DFT results

| Formula | Case | Method | Remark | Initial-state O 1s binding-energy shift (relative to its element's mean in the defect-free film) [eV] | Initial-state O 1s binding-energy shift (relative to the same atom without the defect) [eV] |
|---|---|---|---|---|---|
| amorphous In-Ga oxide (In:Ga = 1:5) | O atom (bonded to 3 Ga; 2.43 Å from the defect) at an O vacancy holding one H (charge -1; as H on metal; the missing O was bonded to 3 Ga; nearest metals Ga at 1.8 Å, Ga at 1.8 Å, Ga at 2.6 Å, Ga at 3.4 Å and Ga at 3.5 Å) | r2SCAN | not checked against measurements; a learned potential made the glass; metals trap two of the electrons, and in HSE06 such forms are almost never as stable as charge +1; includes a lasting rearrangement of the glass; without the cell's charged background, about 0.2 eV higher per unit of positive charge; with the core hole its sign may differ | 0.21 | 0.38 |
| a-InGaZnO (In:Ga:Zn = 1:4:1) | O atom (bonded to 2 Ga and 1 Zn; 3.63 Å from the defect) at interstitial H (charge +1; as a hydroxyl; nearest metals Ga at 2.5 Å, Ga at 2.6 Å, Ga at 2.6 Å, Ga at 3.1 Å and Ga at 3.2 Å) | r2SCAN | not checked against measurements; a learned potential made the glass; without the cell's charged background, about 0.2 eV higher per unit of positive charge; with the core hole its sign may differ | -0.34 | 0.05 |
| amorphous oxide of In and Zn in the atomic ratio 1:2 | O atom (bonded to 3 In and 1 Zn; 3.44 Å from the defect) at interstitial H (charge -1; as H on metal; nearest metals Zn at 1.6 Å, Zn at 1.8 Å, Zn at 2.5 Å, In at 2.9 Å and Zn at 3.3 Å) | r2SCAN | not checked against measurements; a learned potential made the glass; usually not the lowest form at this charge; without the cell's charged background, about 0.2 eV higher per unit of positive charge; with the core hole its sign may differ | -0.04 | 0.00 |
| a-InGaZnO (In:Ga:Zn = 2:1:3) | O atom (bonded to 1 In and 3 Zn; 2.57 Å from the defect) at two interstitial H from a split H2 (charge 0; as one H on metal and a hydroxyl; the metals nearest to either H are Zn at 1.7 Å, Zn at 1.8 Å, Zn at 2.2 Å, In at 2.6 Å and In at 2.8 Å) | r2SCAN | not checked against measurements; a learned potential made the glass; with the core hole its sign may differ | 0.20 | 0.10 |
| amorphous oxide of In and Zn in the atomic ratio 2:1 | O atom (bonded to 4 Zn; 2.73 Å from the defect) at interstitial H (charge -1; as H on metal; nearest metals Zn at 1.6 Å, Zn at 2.2 Å, Zn at 2.7 Å, In at 2.8 Å and Zn at 3.0 Å) | r2SCAN | not checked against measurements; a learned potential made the glass; usually not the lowest form at this charge; includes a lasting rearrangement of the glass; without the cell's charged background, about 0.2 eV higher per unit of positive charge; with the core hole its sign may differ | -0.14 | -0.09 |
| amorphous oxide of Ga and Zn in the atomic ratio 1:1 | O atom (bonded to 1 Ga and 3 Zn; 3.17 Å from the defect) at interstitial H (charge -1; as a hydroxyl; nearest metals Zn at 2.2 Å, Zn at 2.3 Å, Zn at 2.4 Å, Zn at 2.5 Å and Zn at 2.8 Å) | r2SCAN | not checked against measurements; a learned potential made the glass; metals trap two of the electrons; includes a lasting rearrangement of the glass; without the cell's charged background, about 0.2 eV higher per unit of positive charge; with the core hole its sign may differ | -0.17 | -0.09 |
| amorphous In-Ga-Zn oxide (In:Ga:Zn = 1:2:1) | O atom (bonded to 2 In and 1 Ga; 2.96 Å from the defect) at an O vacancy with one H 3.9 Å away (charge -1; as H on metal; the missing O was bonded to 1 In, 2 Ga and 1 Zn; the metals nearest to the vacant site are Ga at 1.8 Å, In at 2.0 Å, In at 2.2 Å, Zn at 2.5 Å and In at 3.2 Å) | r2SCAN | not checked against measurements; a learned potential made the glass; the structure isn't a minimum in HSE06; metals trap two of the electrons, and in HSE06 such forms are almost never as stable as charge +1; without the cell's charged background, about 0.2 eV higher per unit of positive charge; with the core hole its sign may differ | -0.21 | 0.18 |
| amorphous In-Ga oxide (In:Ga = 1:1) | O atom (bonded to 1 In and 2 Ga; to 3 Ga without the defect; 1.50 Å from the defect) at an O vacancy (charge +2; the missing O was bonded to 1 In and 2 Ga; nearest metals Ga at 1.7 Å, Ga at 1.8 Å, In at 2.1 Å, Ga at 2.9 Å and Ga at 3.2 Å) | r2SCAN | not checked against measurements; a learned potential made the glass; includes a lasting rearrangement of the glass; without the cell's charged background, about 0.2 eV higher per unit of positive charge; with the core hole its sign may differ | 0.15 | -0.22 |
| a-InGaZnO (In:Ga:Zn = 1:3:6) | O atom (bonded to 1 In and 3 Zn; 2.85 Å from the defect) at an O vacancy (charge +2; the missing O was bonded to 3 In and 1 Zn; nearest metals Zn at 2.4 Å, In at 2.4 Å, In at 2.5 Å, In at 2.7 Å and In at 2.9 Å) | r2SCAN | not checked against measurements; a learned potential made the glass; includes a lasting rearrangement of the glass; without the cell's charged background, about 0.2 eV higher per unit of positive charge; with the core hole its sign may differ | 0.05 | -0.23 |
| amorphous oxide of Ga and Zn in the atomic ratio 1:2 | O atom (bonded to 1 Ga and 3 Zn; 3.09 Å from the defect) at an O vacancy holding two H (charge +2; as one H on metal and a hydroxyl; the missing O was bonded to 4 Zn; nearest metals Zn at 1.8 Å, Zn at 1.9 Å, Zn at 2.1 Å, Zn at 2.4 Å and Zn at 3.4 Å) | r2SCAN | not checked against measurements; a learned potential made the glass; without the cell's charged background, about 0.2 eV higher per unit of positive charge; with the core hole its sign may differ | 0.38 | -0.04 |
| a-InGaZnO (In:Ga:Zn = 3:2:1) | O atom (bonded to 3 In and 1 Ga; to 2 In and 1 Ga without the defect; 2.74 Å from the defect) at interstitial H (charge -1; as H on metal; nearest metals Ga at 1.6 Å, Ga at 2.9 Å, In at 3.0 Å, Zn at 3.5 Å and Ga at 3.5 Å) | r2SCAN | not checked against measurements; a learned potential made the glass; usually not the lowest form at this charge; without the cell's charged background, about 0.2 eV higher per unit of positive charge; with the core hole its sign may differ | -0.27 | 0.20 |
| a-InGaZnO (In:Ga:Zn = 10:1:1) | O atom (bonded to 4 In; 2.35 Å from the defect) at interstitial H (charge -1; as a hydroxyl; nearest metals In at 2.4 Å, In at 2.5 Å, In at 2.7 Å, In at 2.9 Å and Ga at 3.2 Å) | r2SCAN | not checked against measurements; a learned potential made the glass; it may ionize in a larger cell; metals trap two of the electrons, and in HSE06 such forms are almost never as stable as charge +1; includes a lasting rearrangement of the glass; without the cell's charged background, about 0.2 eV higher per unit of positive charge; with the core hole its sign may differ | 0.21 | -0.41 |
| amorphous In-Zn oxide (In:Zn = 5:1) | O atom (bonded to 3 In and 1 Zn; 2.79 Å from the defect) at interstitial H (charge -1; as a hydroxyl; nearest metals Zn at 2.5 Å, In at 2.7 Å, In at 2.9 Å, In at 2.9 Å and In at 3.1 Å) | r2SCAN | not checked against measurements; a learned potential made the glass; it may ionize in a larger cell; metals trap two of the electrons, and in HSE06 such forms are almost never as stable as charge +1; includes a lasting rearrangement of the glass; without the cell's charged background, about 0.2 eV higher per unit of positive charge; with the core hole its sign may differ | 0.17 | 0.02 |
| a-InGaZnO4 (cooling rate 3 K/ps) | O atom (bonded to 1 In, 1 Ga and 2 Zn; 3.29 Å from the defect) at an O vacancy with one H 3.7 Å away (charge -1; as H on metal; the missing O was bonded to 1 In, 1 Ga and 2 Zn; the metals nearest to the vacant site are Ga at 1.2 Å, Ga at 1.7 Å, Ga at 2.8 Å, Zn at 3.0 Å and In at 3.3 Å) | r2SCAN | not checked against measurements; a learned potential made the glass; it may ionize in a larger cell; metals trap two of the electrons, and in HSE06 such forms are almost never as stable as charge +1; without the cell's charged background, about 0.2 eV higher per unit of positive charge; with the core hole its sign may differ | 0.10 | -0.21 |
| amorphous oxide of In and Ga in the atomic ratio 2:1 | O atom (bonded to 2 In and 1 Ga; 2.65 Å from the defect) at an O vacancy holding one H (charge -1; as H on metal; the missing O was bonded to 2 In and 2 Ga; nearest metals In at 1.6 Å, In at 2.0 Å, Ga at 2.2 Å, Ga at 3.0 Å and Ga at 3.3 Å) | r2SCAN | not checked against measurements; a learned potential made the glass; it may ionize in a larger cell; metals trap two of the electrons, and in HSE06 such forms are almost never as stable as charge +1; includes a lasting rearrangement of the glass; without the cell's charged background, about 0.2 eV higher per unit of positive charge; with the core hole its sign may differ | -0.34 | -0.15 |
| amorphous In-Ga-Zn oxide (In:Ga:Zn = 5:1:3) | O atom (bonded to 1 In, 1 Ga and 2 Zn; 3.17 Å from the defect) at an O vacancy (charge 0; the missing O was bonded to 2 In and 2 Zn; nearest metals Zn at 1.6 Å, Zn at 1.7 Å, In at 2.0 Å, In at 2.3 Å and Ga at 3.3 Å) | r2SCAN | not checked against measurements; a learned potential made the glass; the structure isn't a minimum in HSE06; with the core hole its sign may differ | 0.77 | -0.06 |
| a-InGaZnO (In:Ga:Zn = 2:1:2) | O atom (bonded to 1 In, 1 Ga and 2 Zn; 2.95 Å from the defect) at an O vacancy holding one H (charge +1; as H on metal; the missing O was bonded to 2 Ga and 1 Zn; nearest metals Ga at 1.7 Å, Zn at 2.1 Å, Ga at 2.8 Å, Zn at 2.9 Å and In at 3.4 Å) | r2SCAN | not checked against measurements; a learned potential made the glass; includes a lasting rearrangement of the glass; without the cell's charged background, about 0.2 eV higher per unit of positive charge; with the core hole its sign may differ | 0.57 | 0.24 |
| a-InGaZnO (In:Ga:Zn = 5:1:6) | O atom (bonded to 1 In and 3 Zn; to 2 In and 2 Zn without the defect; 2.36 Å from the defect) at an O vacancy holding one H (charge -1; as H on metal; the missing O was bonded to 4 Zn; nearest metals Zn at 1.8 Å, Zn at 1.9 Å, Zn at 2.1 Å, Zn at 2.1 Å and Ga at 3.5 Å) | r2SCAN | not checked against measurements; a learned potential made the glass; it may ionize in a larger cell; metals trap two of the electrons, and in HSE06 such forms are almost never as stable as charge +1; without the cell's charged background, about 0.2 eV higher per unit of positive charge; with the core hole its sign may differ | 0.04 | 0.17 |
| amorphous In-Ga-Zn oxide (In:Ga:Zn = 4:1:1) | O atom (bonded to 3 In; 3.47 Å from the defect) at interstitial H (charge +1; as a hydroxyl; nearest metals Zn at 2.5 Å, In at 2.6 Å, In at 2.6 Å, In at 3.3 Å and Zn at 3.4 Å) | r2SCAN | not checked against measurements; a learned potential made the glass; without the cell's charged background, about 0.2 eV higher per unit of positive charge; with the core hole its sign may differ | -0.35 | -0.07 |
| a-InGaZnO (In:Ga:Zn = 2:3:1) | O atom (bonded to 1 In and 2 Ga; 3.93 Å from the defect) at an O vacancy with one H 6.0 Å away (charge -1; as H on metal; the missing O was bonded to 1 In and 2 Ga; the metals nearest to the vacant site are In at 2.0 Å, Zn at 2.3 Å, Ga at 2.5 Å, Ga at 3.0 Å and In at 3.1 Å) | r2SCAN | not checked against measurements; a learned potential made the glass; it may ionize in a larger cell; metals trap two of the electrons, and in HSE06 such forms are almost never as stable as charge +1; without the cell's charged background, about 0.2 eV higher per unit of positive charge; with the core hole its sign may differ | -0.01 | 0.27 |
| amorphous oxide of Ga and Zn in the atomic ratio 2:1 | O atom (bonded to 3 Ga; 3.81 Å from the defect) at interstitial H (charge -1; as a hydroxyl; nearest metals Ga at 2.4 Å, Zn at 2.5 Å, Zn at 3.1 Å, Ga at 3.1 Å and Zn at 3.2 Å) | r2SCAN | not checked against measurements; a learned potential made the glass; it may ionize in a larger cell; metals trap two of the electrons; without the cell's charged background, about 0.2 eV higher per unit of positive charge; with the core hole its sign may differ | -0.07 | -0.49 |
| a-InGaZnO (In:Ga:Zn = 3:1:1) | O atom (bonded to 1 In and 2 Ga; 3.94 Å from the defect) at an O vacancy holding one H (charge +1; as H on metal; the missing O was bonded to 1 In and 2 Ga; nearest metals Ga at 1.9 Å, Ga at 2.2 Å, In at 2.8 Å, In at 3.4 Å and In at 3.5 Å) | r2SCAN | not checked against measurements; a learned potential made the glass; without the cell's charged background, about 0.2 eV higher per unit of positive charge; with the core hole its sign may differ | -0.40 | 0.15 |
| a-InGaZnO (In:Ga:Zn = 3:1:2) | O atom (bonded to 1 In, 1 Ga and 2 Zn; 3.21 Å from the defect) at an O vacancy holding one H (charge -1; as H on metal; the missing O was bonded to 1 In, 1 Ga and 2 Zn; nearest metals Ga at 2.0 Å, Zn at 2.1 Å, Zn at 2.1 Å, In at 2.5 Å and Ga at 3.3 Å) | r2SCAN | not checked against measurements; a learned potential made the glass; it may ionize in a larger cell; metals trap two of the electrons, and in HSE06 such forms are almost never as stable as charge +1; without the cell's charged background, about 0.2 eV higher per unit of positive charge; with the core hole its sign may differ | 0.45 | -0.01 |
| amorphous oxide of In and Ga in the atomic ratio 1:2 | O atom (bonded to 2 In and 1 Ga; 2.92 Å from the defect) at an O vacancy holding one H (charge -1; as H on metal; the missing O was bonded to 3 Ga; nearest metals Ga at 1.6 Å, In at 2.2 Å, Ga at 2.3 Å, Ga at 2.9 Å and Ga at 3.4 Å) | r2SCAN | not checked against measurements; a learned potential made the glass; metals trap two of the electrons, and in HSE06 such forms are almost never as stable as charge +1; without the cell's charged background, about 0.2 eV higher per unit of positive charge; with the core hole its sign may differ | -0.30 | -0.12 |
| a-InGaZnO (In:Ga:Zn = 2:1:1) | O atom (bonded to 2 In and 2 Ga; 3.08 Å from the defect) at an O vacancy (charge 0; the missing O was bonded to 1 In, 2 Ga and 1 Zn; nearest metals Ga at 1.6 Å, Ga at 1.6 Å, In at 2.2 Å, Zn at 2.4 Å and In at 3.7 Å) | r2SCAN | not checked against measurements; a learned potential made the glass; with the core hole its sign may differ | 0.38 | -0.04 |
| amorphous Ga-Zn oxide (Ga:Zn = 5:1) | O atom (bonded to 1 Ga and 2 Zn; 3.35 Å from the defect) at interstitial H (charge +1; as a hydroxyl; nearest metals Ga at 2.3 Å, Ga at 2.5 Å, Zn at 2.6 Å, Ga at 2.6 Å and Zn at 3.1 Å) | r2SCAN | not checked against measurements; a learned potential made the glass; without the cell's charged background, about 0.2 eV higher per unit of positive charge; with the core hole its sign may differ | -0.08 | 0.32 |